compound	space group	method	result
PuSe2I2	#2	r²SCAN+rVV10 shifted to the HSE06 gap	principal refractive index at 589 nm (12° from b) 2.19; index of refraction at 26° to the a-axis for a wavelength of 589 nm 2.19; refractive index at 589 nm at 26° to the c axis 2.58
CaMoO3	#14	r²SCAN+U shifted to the HSE06 gap	principal refractive index at 589 nm (axis close to the bc-plane normal) 3.07; n_b(589 nm) 2.49; refractive index at 589 nm at 6° to the c axis 2.58
Gd2SiAt2	#164	r²SCAN+rVV10 shifted to the HSE06 gap	refractive index at 589 nm (E ⊥ c) 1.97; refractive index n_c at 589 nm 3.33
Mg2Al2Te2S3	#164	r²SCAN+rVV10 shifted to the HSE06 gap	refractive index at 589 nm (E ⊥ c) 2.54; refractive index n_c at 589 nm 2.47
AgBSe2	#4	r²SCAN shifted to the HSE06 gap	index of refraction at 5° to the a-axis for a wavelength of 589 nm 2.46; n_b(589 nm) 3.33; refractive index at 589 nm nearly normal to the ab plane 3.37
VO(HPO4)·4H2O	P-1	r²SCAN+U+rVV10 shifted to the HSE06 gap	refractive index n for 589 nm light polarised nearly perpendicular to (010) 1.57; index of refraction at 5° to the a-axis for a wavelength of 589 nm 1.60; refractive index at 589 nm nearly normal to the ab plane 1.73
HP-rubidium triborate	-	r²SCAN shifted to the HSE06 gap	refractive index at 589 nm at 51° to the c axis 1.57; n_b(589 nm) 1.62; index of refraction at 37° to the a-axis for a wavelength of 589 nm 1.64
Fe2Ti3Nb(PO4)6	#1	r²SCAN+U shifted to the HSE06 gap	refractive index at 589 nm at 32° to the c axis 1.71; index of refraction at 53° to the a-axis for a wavelength of 589 nm 1.75; refractive index at 589 nm at 58° to the c axis 1.77
BaSr4Co2N4	#130	r²SCAN shifted to the HSE06 gap	refractive index at 589 nm (E ⊥ c) 2.45; refractive index n_c at 589 nm 2.70
Cs2GeP4O13	#2	r²SCAN shifted to the HSE06 gap	principal refractive index at 589 nm (46° from b) 1.59; index of refraction at 37° to the a-axis for a wavelength of 589 nm 1.59; refractive index at 589 nm at 23° to the c axis 1.61
BaCdAs2O7	#2	r²SCAN shifted to the HSE06 gap	refractive index at 589 nm at 15° to the c axis 1.80; principal refractive index at 589 nm (39° from b) 1.81; index of refraction at 38° to the a-axis for a wavelength of 589 nm 1.82
Ba2AtBrF2	#99	r²SCAN+rVV10 shifted to the HSE06 gap	refractive index at 589 nm (E ⊥ c) 1.93; refractive index n_c at 589 nm 1.90
Zn2TeO5	#15	r²SCAN shifted to the HSE06 gap	refractive index at 589 nm at 23° to the c axis 1.98; index of refraction at 44° to the a-axis for a wavelength of 589 nm 2.00; n_b(589 nm) 2.02
NaYSe2	#166	r²SCAN+rVV10 shifted to the HSE06 gap	refractive index at 589 nm (E ⊥ c) 2.53; refractive index n_c at 589 nm 2.38
Li3CrV4O8	#12	r²SCAN+U shifted to the HSE06 gap	index of refraction at 48° to the a-axis for a wavelength of 589 nm 0.30; refractive index at 589 nm at 3° to the c axis 1.66; principal refractive index at 589 nm (37° from b) 2.33
YNiIO6	#149	r²SCAN shifted to the HSE06 gap	refractive index at 589 nm (E ⊥ c) 1.97; refractive index n_c at 589 nm 1.90